Zr4AuAs (P4/mcc), (101) surface, 6.3 Å film
functional: HSE06
work function: 3.56 eV

tetragonal As2 Ca1 Cu2 (100) surface (#129), 6.2 Å thick layer
functional: WC
theoretical band gap: 0.00 eV